{"compound": "GaIn₅P₄Sb₂", "space_group": "#6", "method": "DFT-r2SCAN", "formation energy per atom [eV per atom]": -0.30}
{"compound": "SrHOBr", "space_group": "P63mc", "method": "SevenNet-0 (machine-learned potential)", "formation energy per atom [eV per atom]": -2.10}
{"compound": "Ca₄STe₄Zn", "space_group": "#71", "method": "DFT-HSE06", "formation energy per atom [eV per atom]": -1.54}
{"compound": "ordered In₀.₅Ga₀.₅P", "space_group": "#160", "system": "R3m ordered phase, 38% dissimilar pairs", "method": "PET-MAD-S 1.6+D3(BJ) (machine-learned potential)", "formation energy per atom [eV per atom]": -0.40}
{"compound": "AgPtSn₆", "space_group": "#148", "method": "DFT-HSE06", "formation energy per atom [eV per atom]": -0.05}
{"compound": "Hg₃Se₂Sn₃Te₄", "space_group": "#8", "method": "DFT-PBEsol", "formation energy per atom [eV per atom]": -0.21}
{"compound": "Hg₂Mg₂S₅Sn", "space_group": "#160", "method": "DFT-r2SCAN", "formation energy per atom [eV per atom]": -0.74}
{"compound": "CrGa₅Y", "space_group": "#123", "system": "ferromagnetic order", "method": "DFT-PBEsol", "formation energy per atom [eV per atom]": -0.32}
{"compound": "CoPt₂Si₃Ti₃", "space_group": "#156", "method": "DFT-PBEsol", "formation energy per atom [eV per atom]": -0.49}
{"compound": "Co₆FeW", "space_group": "#123", "method": "DFT-r2SCAN", "remark": "not the ground state; doubtful", "formation energy per atom [eV per atom]": 0.19}
{"compound": "CdCl₃Li", "space_group": "#36", "method": "vdW-DF-C09", "remark": "doubtful: it includes the strain energy of another functional's geometry", "formation energy per atom [eV per atom]": -1.71}
{"compound": "Cs3TaSe3Te", "space_group": "Cmc21", "method": "DFT-PBEsol", "formation energy per atom [eV per atom]": -1.04}
{"compound": "As4SO7", "space_group": "P-1", "method": "rev-vdW-DF2", "formation energy per atom [eV per atom]": -1.06}
{"compound": "B₂Ru₃Y", "space_group": "#191", "method": "DFT (LDA)", "remark": "doubtful: it includes the strain energy of another functional's geometry", "formation energy per atom [eV per atom]": -0.47}
{"compound": "AgAu₄Bi", "space_group": "#12", "method": "MS1", "remark": "doubtful: it includes the strain energy of another functional's geometry", "formation energy per atom [eV per atom]": 0.04}
{"compound": "MgPdPtGe2", "space_group": "I-4m2", "method": "r2SCAN+SOC", "formation energy per atom [eV per atom]": -0.37}